Simulation summary

triclinic C7H6FN3O4S2 [P1, No. 1] (-1.2% biaxial strain in the (001) plane) was studied in B1WC, where its theoretical direct band gap equals 4.720 eV.
NbW2Mo4 [I4mm] was studied in MS-PBEl, where its average DOS within approximately ±0.2 eV of the Fermi level equals 0.444 states/eV per atom.
tetragonal ordered MnS0.5Se0.5 [I41/amd, No. 141] was studied in TM (remark: not the ground state), where its average DOS within approximately ±0.2 eV of the Fermi level equals 0.334 states/eV per atom, its degree of spin polarisation around E_F equals 21.93 % and its max. atomic spin moment m_s equals 4.372 μB.
Within MACE-MPA-0 (machine-learned potential), cubic Ti6Ga2C (titanium gallium carbide) [Fm-3m, No. 225] is found to have a bulk modulus B of 139 GPa.